According to r2SCAN+rVV10, CaFeB (space group P4/nmm) has an intraband plasma frequency of 2.71 eV, a root mean square (RMS) electron velocity on the Fermi surface of 2.98 ×10⁵ m/s, a ρ·λ of 22.4 ×10⁻¹⁶ Ω m², a lowest plasma frequency ωp of 1.28 eV, a maximum Drude plasma frequency of 3.20 eV and a ρ × λ (best axis) of 16.5 ×10⁻¹⁶ Ω m².
At the r²SCAN level, Pt3Sn2Ge2 (space group C2/m) shows an intraband plasma frequency of 5.29 eV, a root mean square (RMS) electron velocity on the Fermi surface of 8.07 ×10⁵ m/s, a ρ·λ of 15.1 ×10⁻¹⁶ Ω m², a lowest plasma frequency ωp of 4.39 eV, a maximum Drude plasma frequency of 5.95 eV and a ρ × λ (best axis) of 12.6 ×10⁻¹⁶ Ω m².
According to r2SCAN+rVV10, Ca2BiS (space group R-3m) has an intraband plasma frequency of 3.82 eV, a root mean square (RMS) electron velocity on the Fermi surface of 6.57 ×10⁵ m/s, a ρ·λ of 23.9 ×10⁻¹⁶ Ω m², a lowest plasma frequency ωp of 0.17 eV, a maximum Drude plasma frequency of 4.68 eV and a ρ × λ (best axis) of 16.0 ×10⁻¹⁶ Ω m².
According to r2SCAN+rVV10, Y8CTe3S3 (space group R-3m) has an intraband plasma frequency of 2.52 eV, a root mean square (RMS) electron velocity on the Fermi surface of 3.59 ×10⁵ m/s, a ρ·λ of 29.9 ×10⁻¹⁶ Ω m², a lowest plasma frequency ωp of 1.31 eV, a maximum Drude plasma frequency of 2.95 eV and a ρ × λ (best axis) of 22.2 ×10⁻¹⁶ Ω m².